Calculations on TiSe3 (titanium triselenide) (Pmmn, orthorhombic) (temperature: 600, doping: 21) with DFT-r2SCAN yield a two-signed thermopower at 600 K of 85 μV/K.
Calculations on PbTe (lead telluride) (R-3m, rhombohedral) (temperature: 600, bands: hse06, doping: 20) with Boltzmann transport in two models of scattering (r²SCAN's bands fitted to HSE06's, with spin-orbit coupling) yield a two-signed thermopower at 600 K of -2 μV/K.
With DFT-r2SCAN, we obtain for Hg5O2 (P-1, triclinic) (temperature: 600, doping: 20) a two-signed thermopower at 600 K of 0 μV/K.
Calculations on tetradymite-type Sb2Te2Se (R-3m, rhombohedral) (temperature: 600, doping: 20) with DFT-r2SCAN yield a two-signed thermopower at 600 K of 0 μV/K and a ratio of best-axis to polycrystalline power factor (n-type) of 1.16.